First-principles data

Formula & Space group & Method & Energy of formation [eV per atom] \\
\hline
Cs3K2AgSb2 & R-3m & MACE-MPA-0 (machine-learned potential) & -0.42 \\